{"compound": "Pd2ZrAl", "space_group": "P4/mmm", "method": "r²SCAN", "worst-axis resistivity scaling figure of merit ρ_0 × λ [×10⁻¹⁶ Ω m²]": 18.0, "current spin polarization [%]": 10}